First-principles data

α-PbO2-type germanium dioxide, point defect Se_Ge, 1 in 8 | PET-OMat-S (machine-learned potential) | substitution energy E_sub: 4.2 eV
Sc3PdO, (100) film, about 9 Å thick (on the ordered crystal's own axes), with Bi for the outermost Sc | HSE06 | computed E_gap: 0.0 eV
Y5RhPd4 intermetallic (space group P4/mmm) | HSE06 | computed E_gap: 0.0 eV
Mg4In3Ga2 (space group C2/m), neutral In-on-Mg antisite (next to 1 Ga, 7 In and 4 Mg), 36-atom cell | HSE06 | density of states within about 0.4 eV of the Fermi energy: 0.332 states/eV per atom
RhAl3 intermetallic (space group P63/mmc) | PBEsol | formation energy: -0.6 eV/atom
Ti6FeCo intermetallic (space group C2/m) | MACE-MPA-0 (machine-learned potential) | mixing energy relative to Ti3Fe and Ti3Co in the Immm structure: 5.025 meV/atom
Ti2NAs (space group R3m), (11-20) surface, 6.3 Å film | r²SCAN+D3(BJ) | work function Φ: 4.2 eV
AmOCl (space group P4/nmm), Br substituting for Cl, 1 in 8 | PBEsol+SOC (remark: doubtful) | density of states within about 0.4 eV of the Fermi energy: 1.035 states/eV per atom
CdAs2 (cadmium diarsenide) (space group Pna21) | r2SCAN | average volume per atom: 28 Å3/atom
Ba6Se4S (space group C2/m) | r2SCAN | average volume per atom: 39 Å3/atom
Si9C (space group I-4), point defect F_i (q = 0), 30-atom cell, Si-rich | vdW-DF (remark: doubtful: it includes the strain energy of another functional's geometry) | formation energy: -0.9 eV
Ti3InN (titanium indium nitride) (space group Pm-3m), point defect Y_In, 1 in 8 | r2SCAN | substitution energy E_sub: 2.1 eV
La2Cu2O5 (space group Pbam), Zr substituting for Cu, 1 in 8 | optB88-vdW (remark: doubtful: it includes the strain energy of another functional's geometry) | substitution energy E_sub: -6.4 eV
MgCu2Se2 (magnesium copper selenide) (space group R-3m), (11-20) surface, 15.7 Å film | HSEsol | IP: 5.5 eV
In4Se3S (space group P2/m), ultrathin sheet, 2 layers | HSE06+D3 | computed E_gap: 2.0 eV
Ca2Pd3Sn2 (space group R3m), neutral Sn vacancy (11-fold site), 28-atom cell | MS-PBEl | density of states within about 0.4 eV of the Fermi energy: 0.461 states/eV per atom
BaSrAgBi intermetallic (space group F-43m), (110) surface, 11.5 Å film | HSEsol | IP: 3.0 eV
VRh2Ga (space group I4/mmm) | PBEsol | average volume per atom: 13 Å3/atom
LaAu10Ag2 (space group P-1), neutral Ag vacancy (site 2 of 2), 26-atom cell | PBEsol | density of states within about 0.4 eV of the Fermi energy: 0.292 states/eV per atom
HfTa5Mo6 intermetallic (space group Immm) | HSE06 | density of states within about 0.4 eV of the Fermi energy: 0.784 states/eV per atom
Nb5V (space group C2/m), (100) surface, 9.7 Å film | r²SCAN+SOC | work function Φ: 3.7 eV
Rb2GeClBr3 (space group Immm), point defect Va_Cl (q = 0), 35-atom cell | PBEsol | average outward breathing displacement of the defect's nearest neighbours: -0.245 angstrom | largest atomic shift in the host crystal: 0.245 angstrom
Cs2AgNbSe4 (cesium silver niobium selenide) (space group C2/c), point defect Sb_Se, 1 in 16 | HSE06 | substitution energy E_sub: 2.5 eV
Ba2Pd6SnSb (barium palladium tin antimonide) (space group C2/m), point defect Va_Ba (q = 0), 30-atom cell | r2SCAN | average outward breathing displacement of the defect's nearest neighbours: -0.002 angstrom | largest atomic shift in the host crystal: 0.136 angstrom
PtPd8 (space group I4/mmm), neutral O interstitial, 27-atom cell, Pd-rich | rev-vdW-DF2 (remark: doubtful: it includes the strain energy of another functional's geometry) | formation energy: 1.0 eV
Ir2NiO6 (iridium nickel oxide) (space group P42/mnm), (100) surface, 6.6 Å film | r2SCAN | average nearest-neighbor distance: 1.907 angstrom | height difference between the highest and lowest nuclei in the film: 6.380 angstrom | minimum distance between any two atoms: 1.854 angstrom
Nb5Mo intermetallic (space group P4/mmm), (110) surface, 4.6 Å film | r2SCAN | work function Φ: 4.4 eV
RuRh5Al6 intermetallic (space group Immm), point defect Sn_Al (next to 6 Rh and 2 Ru), 1 in 12 | r2SCAN (remark: doubtful) | substitution energy E_sub: 2.2 eV
TaWS2Se2 (space group P3m1), Mo substituting for W, 1 in 4 | r²SCAN+D3(BJ) | density of states within about 0.4 eV of the Fermi energy: 0.348 states/eV per atom
VNiP (space group P-62m) | optB88-vdW | density of states within about 0.4 eV of the Fermi energy: 0.927 states/eV per atom
SrMnF5 (strontium manganese fluoride) (space group C2/c), point defect O_F (site 1 of 3), 1 in 20 | HSE06 (remark: not the ground state; doubtful: this method may have relaxed the cell to another structure than the given one) | computed widest band gap in the vicinity of the Fermi level: 3.240 eV | computed energy gap between occupied and unoccupied states: 3.240 eV
ScHfTi2Sb2 (scandium hafnium titanium antimonide) (space group I4mm), (100) surface, 5.9 Å film | r2SCAN | surface energy γ: 1.7 J/m²